## rutile germanium dioxide, Ni$_\text{Ge}$ defect, charge -2, spin 1, about D2h symmetry, nucleus: Ge with 6 O at 1.81 to 1.96 Å, 3.39 Å from the atom with the most spin, mean of 4 alike
DD-PBE0 on HSE06 geometries results
quadrupole coupling eQVzz/h of ⁷³Ge: -12.4 MHz
net spin on the atom (in its Voronoi cell): 0.002 electrons

## gaseous CrCp(OH), name: (cyclopentadienyl)(hydroxo)chromium
binary-encounter-Bethe (BEB) theory on Hartree-Fock orbitals with an ωB97M-V threshold results
remark: not checked against measurements
electron-impact ionization rate coefficient (Maxwellian electrons, kT = 2 eV): 6.9e-16 m³/s
electron-impact ionization rate coefficient (Maxwellian electrons, kT = 3 eV): 4.2e-15 m³/s
electron-impact ionization rate coefficient (Maxwellian electrons, kT = 5 eV): 2.3e-14 m³/s
electron-impact ionization rate coefficient (Maxwellian electrons, kT = 10 eV): 1.1e-13 m³/s

## amorphous multicomponent oxide with In, Ga and Zn cations in a mole ratio of 10:1:1, O atom (bonded to 3 In and 1 Ga; 2.88 Å from the defect) at an O vacancy with one H 3.6 Å away (charge -1; as H on metal; the missing O was bonded to 3 In and 1 Zn; the metals nearest to the vacant site are In at 1.7 Å, In at 2.0 Å, In at 2.3 Å, In at 3.5 Å and In at 3.9 Å)
DFT-r2SCAN results
remark: not checked against measurements; a learned potential made the glass; it may ionize in a larger cell; metals trap two of the electrons, and in HSE06 such forms are almost never as stable as charge +1; without the cell's charged background, about 0.2 eV higher per unit of positive charge; with the core hole its sign may differ
initial-state O 1s binding-energy shift (relative to its element's mean in the defect-free film): 0.24 eV
initial-state O 1s binding-energy shift (relative to the same atom without the defect): 0.07 eV

## freestanding ZrO$_{2}$ membrane with (001) faces and 6 cation layers, derived from the monoclinic P21/c polymorph, (2×1) surface supercell, unpassivated, 1 Nb_Zr + 1 N_O per 54 Å², dopants in the subsurface (second) cation layer
r2SCAN+rVV10 results
remark: not checked against measurements
mean change on doping in the bond vectors of cation layer 1 (counted from the face near the dopants): 0.21 Å
mean change on doping in the bond vectors of cation layer 2 (counted from the face near the dopants): 0.24 Å
mean change on doping in the bond vectors of cation layer 3 (counted from the face near the dopants): 0.08 Å
mean change on doping in the bond vectors of cation layer 4 (counted from the face near the dopants): 0.03 Å
mean change on doping in the bond vectors of cation layer 5 (counted from the face near the dopants): 0.01 Å
mean change on doping in the bond vectors of cation layer 6 (counted from the face near the dopants): 0.01 Å

## cyclo[C(CHCH$_{3}$)CHCHCHCH](ads) on Ni$_{2}$Al$_{3}$(10$\bar{1}$1), Al-terminated
RPBE//rev-vdW-DF2 results
remark: the same calculation in rev-vdW-DF2 missed its lab check
adsorption energy (negative if bound): -1.55 eV
formation energy (against CH4(g) and H2(g)): 7.48 eV

## cubic magnesium oxide (#225), Zr$_\text{Mg}$ defect, charge +1, spin 1/2, about D4h symmetry, nucleus: Mg with 6 O at 2.07 to 2.14 Å, 3.02 Å from the atom with the most spin, mean of 4 alike
DD-PBE0 on HSE06 geometries results
remark: the isotropic part lacks core polarization
isotropic ²⁵Mg hyperfine coupling a: 0.77 MHz
axial ²⁵Mg hyperfine coupling b (A∥ = a + 2b): -0.16 MHz

## H_i in a-In-Ga-Mg-O (In:Ga:Mg = 1:1:1), net charge +1, hydroxide with Mg–O = 2.01 and 2.22 Å, In–O = 2.13 Å, shortest noncovalent H···O distance 1.79 Å
DFT-r2SCAN results
remark: a learned potential made the glass; this method's wavenumbers just missed their lab check
harmonic O-H stretch wavenumber: 3352 cm-1
O-H bond length: 0.984 Å
Bader charge of H: 0.61 e

## wurtzite-phase CdS (P6_3mc) with an Cl concentration of 5.5×10²⁰ cm⁻³ (2.78% of the S sites), non-SOC calculation, ordered array of charge-neutral dopants, undoped r2SCAN+rVV10 cell parameters
LAK on r2SCAN geometries results
remark: the same calculation in HSE06 missed its lab check
Fermi level above the valence band edge: 2.838 eV
rise of the absorption edge: 0.975 eV
optical effective mass of the electrons: 0.387 m_e
unscreened plasma energy: 1.41 eV

## baddeleyite-type hafnium oxide, Y$_\text{Hf}$-Cu$_\text{i}$ complex, charge -1, spin 1/2, about C1 symmetry, nucleus: Hf with 7 O at 2.04 to 2.26 Å, 4.28 Å from the atom with the most spin
DFT-HSE06 results
remark: this charge is never the stable one
net spin on the atom (in its Voronoi cell): 0.018 electrons
net s spin on the atom (in its PAW sphere): 0.001 electrons
net p spin on the atom (in its PAW sphere): 0.001 electrons
net d spin on the atom (in its PAW sphere): 0.017 electrons

## amorphous multicomponent oxide with In, Ga and Zn cations in a mole ratio of 2:1:3, O atom (bonded to 1 In, 1 Ga and 2 Zn; 2.85 Å from the defect) at an O vacancy holding two H (charge 0; as two H on metals; the missing O was bonded to 2 In and 2 Zn; nearest metals In at 2.2 Å, In at 2.2 Å, Zn at 2.4 Å, Zn at 3.1 Å and Zn at 3.1 Å)
DFT-r2SCAN results
remark: not checked against measurements; a learned potential made the glass; with the core hole its sign may differ
initial-state O 1s binding-energy shift (relative to its element's mean in the defect-free film): 0.44 eV
initial-state O 1s binding-energy shift (relative to the same atom without the defect): -0.11 eV

## (2×1) reconstruction of clean Si(001), band of the wag of SiH2 bonded to two Ge (one mode per cell) at the reacting site after the step SiH2(g) → SiH2* (at neighbouring atoms of two dimers in one row (bare Ge and bare Ge)), cell area 2.4 nm²
r2SCAN+rVV10 results
remark: not checked against measurements; the product may have lower forms
infrared intensity (per cell, field normal to the surface): 0.1 km/mol

## clean ($\bar{1}$11) facet of m-ZrO$_{2}$, band of the C-H stretch of CH3 bonded to N (the lower in wavenumber of 2 such; one mode per cell) at the reacting site after the step SiMe3(NMe2) → SiMe3* + NMe2*, cell area 1.3 nm²
DFT-PBEsol results
remark: the product may have lower forms
mean length of the stretching bonds: 1.136 Å